Simulation summary

compound  method  remark  result
1L SnSe/RuO₂(110) interface  r2SCAN+rVV10  the sheet didn't stay whole  unrelaxed separation energy per unit area 1.49 J/m²; vertical distance between the monolayer and the surface 1.77 Å; WF of the contact 5.45 eV; vacuum level change (sheet-covered minus bare surface) -0.850 eV
RbCaF₃(100)/Si(100) interface, coincidence cell 2  r2SCAN+rVV10 with HSE06 band edges  -  hole barrier from RbCaF₃ into Si -5.40 eV; electron barrier from Si into RbCaF₃ 2.20 eV
Mo₃Ti/a-ZrO₂ interface  r2SCAN  a learned potential made the glass; this method failed a lab check: effective work function on HfO₂  eWF 3.99 eV
1L MoS₂/Ta(110) interface  r2SCAN+rVV10  the sheet didn't stay whole  unrelaxed separation energy per unit area 2.52 J/m²; vertical distance between the monolayer and the surface 1.96 Å; WF of the contact 4.93 eV; vacuum level change (sheet-covered minus bare surface) 0.0169 eV
Fe₃Si(111) grown on Zr₃Al₃C₅(0001)  r2SCAN+rVV10  -  ideal work of separation (W_sep) 3.23 J/m²; smallest cross-interface atomic separation 2.34 Å; work function difference (Fe₃Si minus Zr₃Al₃C₅) 1.07 eV
R-3m Sr2NI(0001) on C2/m Al2O3(100)  r2SCAN+rVV10 with HSE06 band edges  -  hole barrier from Sr₂NI into Al₂O₃ 1.78 eV; electron barrier from Al₂O₃ into Sr₂NI -2.06 eV
Ga3Al on amorphous ZrO2  r2SCAN  a learned potential made the glass; this method failed a lab check: effective work function on HfO₂  eWF 3.79 eV
rhombohedral Al₂O₃(0001)/AlInP₂(100) [zincblende (110)] interface  r2SCAN+rVV10 with HSE06 band edges  -  hole barrier from Al₂O₃ into AlInP₂ -2.15 eV; electron barrier from AlInP₂ into Al₂O₃ 3.86 eV
Ar(110) grown on rhombohedral Al₂O₃(011̄2), coincidence cell 3  r2SCAN+rVV10  -  ideal work of separation (W_sep) 0.206 J/m²; smallest cross-interface atomic separation 2.90 Å; interfacial dipole -0.573 eV
Pnma Sn2S3(001) on R-3m GeSb2Te4(0001)  r2SCAN+rVV10  -  ideal work of separation (W_sep) 0.248 J/m²; smallest cross-interface atomic separation 3.55 Å; interfacial dipole 0.199 eV
AlGa₃N₄(010) [wurtzite (11-20)]/tetragonal BaTiO₃(110) interface  r2SCAN+rVV10 with HSE06 band edges  -  hole barrier from AlGa₃N₄ into BaTiO₃ 1.83 eV; electron barrier from BaTiO₃ into AlGa₃N₄ 2.27 eV
Sb₃Pt/a-ZrO₂ interface  r2SCAN  a learned potential made the glass; this method failed a lab check: effective work function on HfO₂  eWF 4.68 eV